compound  case  theory  remark  initial-state energy (molecule next to the bond) referenced to the free gas and the bare glass [eV]
amorphous phase of WO$_{3}$  reaction W-O + HCl → W-Cl + H-O of one molecule with one W-O bond, at one 1.81 Å bond picked as typical, with the attacked W bonded to 4 O, and the leaving O to 2 W at an angle of 124° to the bond  rev-vdW-DF2 on r²SCAN+rVV10 geometries  not checked against measurements; a learned potential made the glass; its cells are open ones, with large voids; the search is unsure in glasses with a metal  -0.47
amorphous phase of Y$_{2}$O$_{3}$  reaction Y-O + NH3 → Y-NH2 + H-O of one molecule with one Y-O bond, at one 2.16 Å bond picked as typical, with the attacked Y bonded to 6 O, and the leaving O to 4 Y at angles of 87°, 100° and 105° to the bond  PBE0-D3(BJ) on r²SCAN+rVV10 geometries  not checked against measurements; a learned potential made the glass; other bonds change too; the search is unsure in glasses with a metal; includes a lasting rearrangement of the glass  1.61
amorphous phase of GeSe  reaction Ge-Ge + CH3OH → Ge-OCH3 + H-Ge of one molecule with one Ge-Ge bond, at one 2.72 Å bond picked as typical, with the attacked Ge bonded to 2 Se and 1 Ge, and the leaving Ge to 2 Se and 2 Ge at angles of 114°, 115° and 127° to the bond  rev-vdW-DF2 on r²SCAN+rVV10 geometries  not checked against measurements; a learned potential made the glass; includes a lasting rearrangement of the glass  0.63
amorphous organosilicate dielectric (SiCOH) containing one -CH3 group per silicon atom (simulated as Si$_{22}$C$_{22}$O$_{33}$H$_{66}$)  reaction Si-O + CH3OH → Si-OCH3 + H-O of one molecule with one Si-O bond, at one 1.62 Å bond picked as typical, with the attacked Si bonded to 3 O and 1 C, and the leaving O to 2 Si at an angle of 132° to the bond  rev-vdW-DF2 on r²SCAN+rVV10 geometries  not checked against measurements; the glass is a bond-switching model  -0.51
amorphous SnO2  reaction Sn-O + HBr → Sn-Br + H-O of one molecule with one Sn-O bond, at one 2.05 Å bond picked as typical, with the attacked Sn bonded to 6 O, and the leaving O to 3 Sn at angles of 102° and 130° to the bond  r²SCAN+rVV10  not checked against measurements; a learned potential made the glass; other bonds change too; the search is unsure in glasses with a metal; includes a lasting rearrangement of the glass  4.85
amorphous phase of Si$_{4}$O$_{5}$N$_{2}$  reaction Si-N + H2 → Si-H + H-N of one molecule with one Si-N bond, at one 1.73 Å bond picked as typical, with the attacked Si bonded to 2 O and 2 N, and the leaving N to 3 Si at angles of 131° and 131° to the bond  PBE0-D3(BJ) on r²SCAN+rVV10 geometries  not checked against measurements; a learned potential made the glass  -0.15
SiOₓ (amorphous, x = 1.75, cell formula Si$_{40}$O$_{70}$)  reaction Si-O + H2 → Si-H + H-O of one molecule with one Si-O bond, at one 1.61 Å bond picked as typical, with the attacked Si bonded to 4 O, and the leaving O to 2 Si at an angle of 123° to the bond  rev-vdW-DF2 on r²SCAN+rVV10 geometries  not checked against measurements; the glass is a bond-switching model  -0.10
amorphous MgSiO3  reaction Mg-O + NH3 → Mg-NH2 + H-O of one molecule with one Mg-O bond, at one 2.19 Å bond picked as typical, with the attacked Mg bonded to 6 O, and the leaving O to 1 Si and 3 Mg at angles of 90°, 90° and 99° to the bond  r²SCAN+rVV10  not checked against measurements; a learned potential made the glass; other bonds change too; the search is unsure in glasses with a metal  -0.98
amorphous GeSe2  reaction Se-Se + CH3OH → Se-OCH3 + H-Se of one molecule with one Se-Se bond, at one 2.35 Å bond picked as typical, with the attacked Se bonded to 1 Se and 1 Ge, and the leaving Se to 1 Se and 1 Ge at an angle of 97° to the bond  PBE0-D3(BJ) on r²SCAN+rVV10 geometries  not checked against measurements; a learned potential made the glass; includes a lasting rearrangement of the glass  -0.45
borophosphosilicate glass (Si$_{28}$B$_{6}$P$_{4}$O$_{75}$, B:P:Si = 3:2:14)  reaction B-O + CH3OH → B-OCH3 + H-O of one molecule with one B-O bond, at one 1.35 Å bond picked as typical, with the attacked B bonded to 3 O, and the leaving O to 1 B and 1 Si at an angle of 149° to the bond  r²SCAN+rVV10  not checked against measurements; the glass is a bond-switching model; the energy may include a settling of the glass  -0.09
P-doped silica glass (PSG, atomic P/Si = 1/8, Si$_{32}$P$_{4}$O$_{74}$ supercell)  reaction P=O + H2 → P(H)-OH of one molecule with one P=O bond, at one 1.46 Å bond picked for a low transition state, with the attacked P bonded to 4 O, and the double bond's O to 1 P  r²SCAN on r²SCAN+rVV10 geometries  not checked against measurements; the glass is a bond-switching model  0.06
amorphous GeS2  reaction S-S + H2 → S-H + H-S of one molecule with one S-S bond, at one 2.05 Å bond picked for a low transition state and as typical, with the attacked S bonded to 1 S and 1 Ge, and the leaving S to 1 S and 1 Ge at an angle of 100° to the bond  rev-vdW-DF2 on r²SCAN+rVV10 geometries  not checked against measurements; a learned potential made the glass; includes a lasting rearrangement of the glass  0.12
hydrogenated amorphous silicon carbide (SiC:H) with 42% H (modelled as Si40C44H60)  reaction Si-Si + H2S → Si-SH + H-Si of one molecule with one Si-Si bond, at one 2.39 Å bond picked as typical, with the attacked Si bonded to 1 H, 2 C and 1 Si, and the leaving Si to 2 C and 2 Si at angles of 95°, 115° and 130° to the bond  r²SCAN on r²SCAN+rVV10 geometries  not checked against measurements; the glass is a bond-switching model  0.69
amorphous phase of Si$_{2}$N$_{2}$O  reaction Si-N + H2S → Si-SH + H-N of one molecule with one Si-N bond, at one 1.87 Å bond picked for a low transition state and for a low product, with the attacked Si bonded to 1 O and 3 N, and the leaving N to 3 Si at angles of 89° and 153° to the bond  PBE0-D3(BJ) on r²SCAN+rVV10 geometries  not checked against measurements; a learned potential made the glass  0.17
amorphous phase of InGaZnO$_{4}$  reaction Zn-O + NH3 → Zn-NH2 + H-O of one molecule with one Zn-O bond, at one 1.95 Å bond picked for a low transition state and for a low product, with the attacked Zn bonded to 4 O, and the leaving O to 2 Zn, 1 Ga and 1 In at angles of 90°, 104° and 157° to the bond  r²SCAN on r²SCAN+rVV10 geometries  not checked against measurements; a learned potential made the glass; other bonds change too; the search is unsure in glasses with a metal  -0.53
SiOₓ (amorphous, x = 1.5, cell formula Si$_{44}$O$_{66}$)  reaction Si-O + HCl → Si-Cl + H-O of one molecule with one Si-O bond, at one 1.63 Å bond picked as typical, with the attacked Si bonded to 3 O and 1 Si, and the leaving O to 2 Si at an angle of 146° to the bond  rev-vdW-DF2 on r²SCAN+rVV10 geometries  not checked against measurements; the glass is a bond-switching model  0.27